Simulation summary

| formula | space group | case | method | result |
|---|---|---|---|---|
| InGaSSe | C2/m | neutral Ga vacancy, 24-atom cell | r²SCAN+D3(BJ) | net spin moment of the cell 1 μB; largest spin moment on one atom 0.399 μB |
| Y2TaNbSi2 | P-4m2 | neutral Ta interstitial, 24-atom cell, from the pure elements | r²SCAN | formation energy 4.62 eV |